| Compound | Space group | System | Theory | Remark | net spin moment [μ_B/atom] |
|---|---|---|---|---|---|
| V<sub>2</sub>CrS<sub>4</sub>Se<sub>2</sub> | No. 156 | - | LDA | doubtful: the smearing may have much effect on the result | 0.00 |
| Mn<sub>2</sub>FePtNi<sub>8</sub> | No. 8 | +1.6% equibiaxial strain in (100) | PBEsol | - | 1.22 |
| nickel trifluoride | No. 148 | - | HSE12 | - | 0.25 |
| MnPd<sub>5</sub> | No. 38 | +1.5% uniaxial strain parallel to [100] | r2SCAN | - | 0.00 |
| tetragonal CCo2RhZn | P4/mmm | - | LDA | - | 0.18 |
| CsCuF<sub>3</sub> | No. 127 | - | LDA | - | 0.00 |
| MgV<sub>2</sub>P<sub>2</sub>O<sub>10</sub> | No. 12 | +2% uniaxial deformation along [010], cell otherwise fixed | PBEsol | - | 0.13 |
| W<sub>2</sub>MnTe<sub>4</sub>Se<sub>2</sub> | No. 156 | - | r2SCAN+rVV10 | not the ground state | 0.33 |
| Fe<sub>3</sub>Sn<sub>2</sub>Ge | No. 191 | ferromagnetic alignment | mTASK | - | 1.24 |
| Hf<sub>3</sub>FeRh<sub>2</sub> | No. 123 | +2.4% equibiaxial strain in (001) | WC | - | 0.12 |
| C<sub>10</sub>H<sub>12</sub>Br<sub>2</sub>CuN<sub>4</sub>O<sub>2</sub> | No. 2 | - | r2SCAN+D3(BJ) | - | 0.03 |
| Ni<sub>2</sub>Cu<sub>4</sub>Al | No. 160 | -2.4% biaxial strain parallel to (0001), zero out-of-plane strain | HSE03 | - | 0.16 |
| FeCo10Ni | Pmm2 | at 20 GPa | r2SCAN | - | 1.65 |
| NpCuPO | No. 129 | - | PBEsol+SOC | - | 0.67 |
| NiRuF<sub>6</sub> | No. 149 | - | PBEsol | - | 0.50 |
| NiOF<sub>3</sub> | No. 12 | -0.8% uniaxial strain parallel to [010] | r2SCAN+rVV10 | doubtful | 0.40 |